Calculated properties

When Rb4SrMgZn2F12 in I4/mmm is calculated with PET-MAD-S 1.6 (machine-learned potential), the Hill-averaged shear modulus GH is 32.67 GPa, the Young's modulus E in the Hill approximation is 83.87 GPa, the highest Gamma-point phonon wavenumber of the calculated cell is 521.3 cm⁻¹ and the ΔE_mix vs. P4/mmm Rb₂MgZnF₆ and P4/mmm Rb₂SrZnF₆ is -18.44 meV per atom.
Experiment gives K2SnCl6 (Fm-3m) a formation enthalpy of -1518 kJ/mol (single crystal, 298 K). We ran r2SCAN meta-GGA on antifluorite K₂SnCl₆ (remark: doubtful: it includes the strain energy of another functional's geometry) and found that its formation enthalpy is -1.72 eV per atom.
We ran PBE+D3 on Zn₃Si₂GeN₆ in P31m and found that its calculated largest energy gap near the Fermi level is 0.290 eV and its calculated HOMO-LUMO energy gap ΔEHL is 0.016 eV.
We ran optB88-vdW on the (110) surface of Ta2O5 in Cmmm (11.1 Å film) (remark: doubtful: it includes the strain energy of another functional's geometry) and found that its surface energy per unit area is 0.83 J m-2.
When a sheet of NbS2 is calculated with optB88-vdW, the calculated VBM–CBM gap is 0.00 eV.
When a 2D sheet of ordered GeSb₂S₁.₅Te₂.₅ in Pm (number of layers: 1) is calculated with PW91 (remark: doubtful), the electron affinity χ is 5.17 eV.
When the (100) surface of Ca3H2I4 in I4/mmm (4.5 Å film) is calculated with r2SCAN meta-GGA, the electron affinity χ is 3.34 eV.
We ran optB86b-vdW on Th₂FeReB₈ in Amm2 and found that its density of electronic states g(E) within roughly 0.4 eV on either side of the Fermi level is 0.363 states/eV per atom, its degree of spin polarisation around EF is -4.80 % and its largest on-site spin moment is 1.491 μ_B.
We ran revPBE on the (001) surface of CoNiSi2 in P21 (4.4 Å film) (remark: doubtful: it includes the strain energy of another functional's geometry) and found that its surface energy per unit area is 1.31 J m-2.
We ran DFT (PBE) on NbWO4 in Cmmm and found that its lattice constant a is 7.041 angstrom, its lattice constant b is 7.099 angstrom, its length of lattice vector c is 2.797 angstrom, its density is 8.092 g/cc, its mean NN distance is 2.009 angstrom and its min. internuclear distance is 1.970 angstrom.
When a Na₃Pb₂(110) slab in C2/m (5.1 Å thick layer) is calculated with DFT (PBE) (remark: doubtful: it includes the strain energy of another functional's geometry), the surface energy per unit area is 0.29 J m-2.
We ran DFT (PBEsol) on a Fe₃CoPdNi(010) slab in Amm2 (3.6 Å thick layer) and found that its magnetic moment is 1.93 Bohr magnetons per atom.